crystal & method & energy from the start [eV] \\
\hline
Si: the Si(001) surface with 2 F and 1 Si added, structure c6ad65 & PBEsol & -0.33 \\